Computed values

crystal  space group  system  functional  remark  result  experiment
InBP2  R3m  -  LAK  -  formation energy per atom 0.1 eV per atom  -
Pb2SnGeS6  Amm2  -  PBE  -  electron effective mass 0.21 m_e  -
TiMn2Ir5B2  P4/mbm  -  PBE  -  cell volume per atom 13 Å^3/atom  -
Zn4As2S  P3m1  -  PBEsol  -  cell volume per atom 23 Å^3/atom  -
KLaZr2O6  I-42m  -  PBE  -  cell volume per atom 14 Å^3/atom  -
MoSeTe  -  atomically thin sheet, -2.4% in-plane biaxial strain  LDA  doubtful  ionization energy 5.7 eV  -
Al3As2Sb  Cm  (001) biaxial strain, ε_∥ = +3%, ε_⊥ = 0  r2SCAN  doubtful  electron effective mass 0.37 m_e  -
TaNbO5  Cmcm  -  PBEsol  -  theoretical band-gap energy 1.3 eV  -
SrFeCO2  P4/mmm  ε_[001] = -3%, uniaxial  revTPSS  -  net spin moment 0.3 Bohr magnetons per atom  -
wurtzite InSb  -  -  PBEsol  -  B_0 43 GPa  InSb (zincblende, F-43m): bulk modulus = 47 GPa
Zn7S6Se  Imm2  ε_biax = -1.5% in the (001) plane  r2SCAN  -  cell volume per atom 20 Å^3/atom  -
Cu2NbN2Br  P-6m2  -  LDA  -  D(E) averaged from about 0.2 eV below to about 0.2 eV above E_F 0.707 states/eV per atom  -
Mg2SnGeO6  R3  -  r2SCAN  -  electron effective mass 0.32 m_e  -
SiGe  P3m1  +2% biaxial strain in the (10-10) plane  rVV10  doubtful: the gap is so narrow that the bands may be inverted  hole effective mass m_h* harmonically averaged over directions 0.045 m_e  -
TaMoS3Se  P3m1  -  r²SCAN+D3(BJ)  -  lattice parameter a 3.281 Å; c-axis lattice parameter 12.41 Å; D_calc 6.490 g/cm^3; mean nearest-neighbour distance 2.455 Å; minimum first-shell distance around S 2.415 Å; d_max from S to its first coordination shell 2.458 Å  -
GeSi4C4Sn  Imm2  ε_biax = +3% in the (001) plane  PBEsol  -  lattice parameter a 3.370 Å; b lattice parameter 3.371 Å; c-axis lattice parameter 23.65 Å; D_calc 4.347 g/cm^3; mean nearest-neighbour distance 2.007 Å; minimum first-shell distance around Sn 2.152 Å  -